r²SCAN run on InTaF6 [R-3m, #166] finished: elastic shear modulus = 6 GPa, Young modulus = 17 GPa
HSE06 with spin-orbit coupling run on Be2PoTe [Pmc21, #26] finished: Eg,dir − Eg (HSE06+SOC) = 0.24 eV, HSE06 energy gap without minus with spin-orbit interaction = 0.62 eV
r²SCAN run on Sr8Al12AsO24I [P-43m, #215] finished: elastic shear modulus = 37 GPa, Young modulus = 96 GPa
r²SCAN run on ZnSc4In2SnS12 [P21, #4] finished: mean atomic volume = 25 Å3/atom
r2SCAN+rVV10 run on LiZnGaSi3S3 [C2/m, #12] finished: total magnetic moment per atom = 0.0 μ_B/atom
r2SCAN+D4 run on SbSeCl [P3m1, #156] finished: total magnetic moment per atom = 0.0 μ_B/atom
the study of doping limits (r2SCAN+rVV10, against HSE06's band edges) run on KAc3GeTe3 [P21/m] finished: n-type pinning energy below the CBM = -0.85 eV, p-type pinning level E_pin − E_VBM = 0.55 eV
r2SCAN+rVV10 run on ZnSc2Se4 spinel, (310) surface plane finished: surface energy σ = 0.8 J/m2
HSEsol run on HgSb2O6 [P-31m, #162] finished: calculated bandgap energy = 2.2 eV
HSE run on wolframite-type indium tantalate finished: calculated bandgap energy = 5.3 eV
HSE run on RhNbO4 [P-421m, #113] finished: calculated minimum vertical gap between the valence and conduction bands = 2.86 eV, bandgap calculated with spin–orbit coupling (SOC) = 2.71 eV
r²SCAN run on Rb2GdScO4 [Pc, #7] finished: formation energy from the elements = -2.8 eV/atom